Simulation summary

Compound	Space group	Method	Remark	Result
ordered NaCl₀.₇₅Br₀.₂₅	I4/mmm	GGA-PBE	-	calculated bandgap 4.71 eV
CuCoPtMo₉	P4mm	LDA	-	electronic DOS in a window of about ±0.4 eV centered on the Fermi energy 0.857 states/eV per atom; spin polarisation near the Fermi level -1.16 %; maximum atom-resolved spin moment 0.159 Bohr magnetons
PbRuSr₂O₆	P4/mmm	LDA	doubtful: the run may have ended in a false, metastable or unconverged electronic or spin state	formation energy from the elements -2.03 eV per atom
BiGaO₄	P3₁21	HSE06@PBE	-	calculated bandgap 2.42 eV